crystal	space group	case	functional	remark	cell volume per atom [A^3/atom]
cubic CuMn<sub>2</sub>Se<sub>4</sub> (copper manganese selenide)	Fd-3m	↑↑ spin arrangement	DFT-r2SCAN	doubtful	20